First-principles data

| Crystal | Symmetry | Theory | Remark | ΔE_mix vs. Pmn21 HgGeSe and Pmn21 HgSiSe [meV per atom] |
|---|---|---|---|---|
| Hg4SiGe3Se4 | Cm, #8 | LDA | doubtful: it includes the strain energy of another functional's geometry | -2.627 |